## WTiO4 (space group Cmmm), +1.6% uniaxial strain along [010]
GGA-PBE results
density of states within about 0.2 eV of the Fermi level: 0.630 states/eV per atom
energy relative to the unstrained cell: 3.229 meV/atom
uniaxial stress, positive in tension: 5.678 GPa

## tantalum niobium carbide TaNb2C3 (space group Immm, No. 71), lattice parameters set to TaNb2N3 values
GGA-PBEsol results
density of states within about 0.2 eV of the Fermi level: 0.311 states/eV per atom

## WNbSe3Te (space group P3m1, No. 156), +1% biaxial strain parallel to (0001)
rev-vdW-DF2 results
density of states within about 0.2 eV of the Fermi level: 0.514 states/eV per atom
energy relative to the unstrained cell: 2.278 meV/atom
mean in-plane stress, positive in tension: 1.771 GPa

## intermetallic TiPd5 (space group F-43m, No. 216), lattice parameters set to ZrPd5 values
GGA-PBE results
density of states within about 0.2 eV of the Fermi level: 0.819 states/eV per atom

## intermetallic Fe2AuGa (space group P4/mmm, No. 123)
vdW-DF-cx results
density of states within about 0.2 eV of the Fermi level: 0.751 states/eV per atom
mean Fermi velocity: 2.835 10⁵ m/s
spin polarisation near the Fermi level: -53.12 %
largest spin moment on one atom: 2.398 μB

## Pd2CoNiGe2Si2 (space group Pm)
LAK results
density of states within about 0.2 eV of the Fermi level: 0.260 states/eV per atom

## intermetallic Cd2Bi (space group P6/mmm, No. 191), lattice parameters set to In2Bi values
DFT-LDA results
remark: doubtful
density of states within about 0.2 eV of the Fermi level: 0.589 states/eV per atom

## potassium gold aluminum iodide K2AuAlI6 (space group P4/mmm, No. 123), pressurized to 4 GPa
GGA-PBE results
density of states within about 0.2 eV of the Fermi level: 0.092 states/eV per atom

## rutile MoO2 (space group P42/mnm)
SCAN results
density of states within about 0.2 eV of the Fermi level: 0.197 states/eV per atom
spin polarisation near the Fermi level: 100 %
largest spin moment on one atom: 1.854 μB

## ordered Zr0.5Ti0.5N (space group R-3m, No. 166), lattice parameters set to ZrMoN2 values
GGA-PBEsol results
density of states within about 0.2 eV of the Fermi level: 0.394 states/eV per atom
mean Fermi velocity: 6.650 10⁵ m/s

## cubic perovskite SrNbO3, under uniaxial strain of +0.8% in the [111] direction
GGA-PBE results
remark: doubtful
density of states within about 0.2 eV of the Fermi level: 0.238 states/eV per atom

## TaZrTi2N4 (space group C2/m)
DFT-LDA results
density of states within about 0.2 eV of the Fermi level: 0.407 states/eV per atom